TaAs (I41md), at 12 GPa by DFT (PBEsol) → ΔV/V -5.478 %
Fe3Cu4Ga (P4/mmm, #123) by SevenNet-0 (machine-learned potential) → atomic volume 12 Å^3/atom
TiPtS2Se2 (P-3m1), at 1.5 GPa by BEEF-vdW → density of states within about 0.2 eV of the Fermi energy 0.182 states/eV per atom
SnPbSi2S6 (P312, #149) by rVV10 → heat of formation -0.6 eV/atom
TlAlPAs (P3m1) by MACE-MPA-0 (machine-learned potential) (remark: without LO-TO splitting) → highest optical phonon frequency at Γ 380 cm^-1
BeHg3Se2Te2 (Cmm2, #35) by revPBE0 → calculated minimum direct band gap 1.554 eV
K4CuP2S8 (P-1, #2) by EV93 (remark: doubtful) → effective mass of electrons 4.51 mₑ
NiSn2 (I4/mcm, #140) by DFT-LDA → density of states within about 0.4 eV of the Fermi energy 0.441 states/eV per atom
Y3ZnAl2 (P4/mmm, #123) by DFT (PBEsol) → heat of formation -0.4 eV/atom
RhCuTe4 (P2/m) by SevenNet-l3i5 (machine-learned potential) → heat of formation -0.2 eV/atom
ScIrSi3 (I4mm, #107), on the lattice of YIrSi3 by OFR2 → density of states within about 0.2 eV of the Fermi energy 0.297 states/eV per atom
Mg3Cd3SeTe5 (P3m1, #156) by r2SCAN meta-GGA → direction-averaged hole mass m_h (harmonic mean) 0.365 mₑ
Hg5Se4Te (R3m, #160), on the lattice of Cd5Se4Te by r2SCAN meta-GGA (remark: without LO-TO splitting) → highest optical phonon frequency at Γ 178 cm^-1
CsSbI6 (R-3m, #166) by r2SCAN meta-GGA → heat of formation -0.7 eV/atom
Ca5MgS6 (C2/m, #12) by DFT (PBEsol) → direction-averaged hole mass m_h (harmonic mean) 0.479 mₑ, polycrystalline shear modulus in the Voigt-Reuss-Hill approximation 42.09 GPa, Hill-averaged Young's modulus 103.4 GPa, polycrystalline Poisson's ratio ν (Hill average) 0.229, longitudinal sound velocity v_l (polycrystalline) 6.683 km/s
Ba4ZnCd (Cmmm, #65) by r2SCAN meta-GGA → density of states within about 0.2 eV of the Fermi energy 1.028 states/eV per atom